Calculated properties

At the ωB97M-V//ωB97X-D3(BJ) level, the gas-phase dissociative ionization e⁻ + n-C3F7OCH3 → C2F5⁺ + CH3OCF2 + 2 e⁻ (parent molecule: heptafluoropropyl methyl ether) shows a thermochemical threshold energy at 0 K of 13.12 eV. At the RPBE//rev-vdW-DF2 level, the surface reaction CH₃C(CH)C(CH₂)(CH₃)O_ads → CH₃C(C)C(CH₂)(CH₃)O_ads + H_ads on single-crystal Ru(0001) shows an activation barrier from the adsorbed reactant of 0.10 eV. According to PBE0-D3(BJ)//ωB97X-D3(BJ), gaseous CoOCl (name: chlorooxocobalt) (remark: not checked against measurements; the double hybrid and the other functionals disagree) has a vertical ionization energy of 11.14 eV. According to harmonic transition-state theory on r2SCAN+rVV10//rev-vdW-DF2, the reaction Co(acac)* → Co* + acac* on Si-terminated CoSi2(111) (acac: acetylacetonate) (remark: the same calculation in rev-vdW-DF2 missed its lab check on barriers; the barrier may be too low, as DFT didn't follow the whole path) has a log10 of the forward rate constant in s⁻¹ (200 °C) of 8.0, a log10 of the forward rate constant in s⁻¹ (300 °C) of 9.1, a log10 of the forward rate constant in s⁻¹ (400 °C) of 9.9 and a log10 of the backward rate constant in s⁻¹ (300 °C, per site at unit coverages) of 5.1. According to r2SCAN+rVV10, a neutral S atom on Si's site in Si(001)-(2×1)-Cl surface (2.36 nm² simulation cell) (remark: this method missed its lab check) has a segregation energy from the ninth atomic layer to the third atomic layer (between the dimer rows) (negative if favourable) of 0.15 eV, a segregation energy from the ninth atomic layer to the fourth atomic layer (between the dimer rows) (negative if favourable) of 0.04 eV, a segregation energy from the ninth atomic layer to the fourth atomic layer (under a dimer row) (negative if favourable) of -0.11 eV, a segregation energy from the ninth atomic layer to the sixth atomic layer (negative if favourable) of 0.00 eV and a segregation energy from the ninth atomic layer to the top atomic layer, with that site's Cl gone to the gas as ½ Cl2 (negative if favourable) of 0.39 eV. According to r2SCAN+rVV10, a full inhibitor layer of butylphosphonic acid (bound by BuPO3H2 → PC4H10O3* + ½ H2) on bare TiN(100) (1.78 nm² cell, 5.6 molecules per nm²) (remark: this method missed its lab check on layers' densities and losses; its electronic state is in doubt) has a mean reaction energy per molecule of -3.55 eV and a reaction energy of putting back the most weakly held molecule of -3.58 eV. At the rev-vdW-DF2 level, the reaction W(CH₃)₂* + H* → W(CH₃)* + CH₄* on Si-terminated tetragonal WSi₂(112) (remark: a much lower path may exist) shows a W-C distance in the transition state (breaking bond) of 2.33 Å, a C-H distance in the transition state (forming bond) of 1.67 Å, a magnitude of the transition state's imaginary frequency (rigid slab) of 372 cm-1, a net Bader charge on the adsorbate in the transition state of -0.24 e and a zero-point correction to the forward barrier of 0.00 eV. According to transition-state theory on HSE06-D3(BJ)//r2SCAN+rVV10, the reaction N-H* + Hf(OiPr)4 → N-Hf(OiPr)3* + iPrOH (Hf(OiPr)4 = tetraisopropoxohafnium) at a full inhibitor layer of acetylacetone (enol) (bound by Hacac + NH2* → C5H7O2* + NH3; 3.4 per nm²), less one molecule per cell, on amorphous Si₃N₄ with 4.3 NH₂ and 4.3 NH per 100 Å² of surface (surface cell area 1.16 nm², p = 10 Pa) (remark: not checked against measurements; crowded by its periodic images; from a constrained structure, not a true saddle; its edge-sharing tetrahedra may be unusually reactive; one patch of a glass that a learned potential made; the slab has a lower form; with estimated vibrations) has a Arrhenius activation energy of the reaction from the adsorbed state (250 °C) of 2.97 eV and a log10 of the rate constant of the reaction from the adsorbed state in s⁻¹ (250 °C) of -15.5. At the r2SCAN+rVV10 level, an isolated slab with 8 metal-atom layers built from bulk P42/nmc ZrO₂ in the (100) orientation (orientation given in the axes of a 3.6 × 3.6 × 5.2 Å cell, both faces clean) (remark: not checked against measurements; the film left that phase as it relaxed, and what it became depends on the search) shows an excess energy per surface area (mean of both faces, relative to the crystal) of 1.582 J/m², an energy relative to the bulk monoclinic (P21/c) phase of 522.7 meV per cation and a magnitude of the difference between its faces' vacuum levels of 0.00 eV. At the LC-ωPBE-D3(BJ)/SMD//B3LYP-D4 level, HF₂⁻-mediated Si–N bond breaking in the Si(OH)₂F-NHSiH₃ cluster model of silicon nitride in water (microsolvated by 3 extra waters, 1 mol/L etchant, associative route) (remark: this method missed its lab check; ωB97M-V's Si-N barriers are far below those from measured etch rates) shows a Gibbs energy barrier at 25 °C (largest rise from the reactants or any minimum reached first) of 40.9 kJ/mol and a log10 of the Eyring rate per bond in s⁻¹ (25 °C, 1 mol/L of etchant) of 5.6. According to r2SCAN, an O atom (bonded to 2 In and 1 Ga; 3.73 Å from the defect) at interstitial H (charge +1; as a hydroxyl; nearest metals Ga at 2.5 Å, In at 2.6 Å, In at 2.6 Å, In at 2.9 Å and In at 2.9 Å) in amorphous ternary oxide containing indium and gallium in a mole ratio of 1 to 2 (remark: not checked against measurements; a learned potential made the glass; includes a lasting rearrangement of the glass; without the cell's charged background, about 0.2 eV higher per unit of positive charge; with the core hole its sign may differ) has an initial-state O 1s binding-energy shift (relative to its element's mean in the defect-free film) of -0.23 eV and an initial-state O 1s binding-energy shift (relative to the same atom without the defect) of 0.11 eV. According to PBEsol on HSE06 geometries, a C interstitial defect in wurtzite AlN [P6₃mc, no. 186] (charge +3, spin 1/2, about C3v symmetry, nucleus: Al with 4 N at 1.81 to 1.94 Å and 1 C at 2.24 Å, 2.24 Å from the atom with the most spin, mean of 3 alike) (remark: this charge is never the stable one; a lower, rearranged state exists; the isotropic part lacks core polarization) has an isotropic ²⁷Al hyperfine coupling a of 4.20 MHz and an axial ²⁷Al hyperfine coupling b (A∥ = a + 2b) of 0.42 MHz.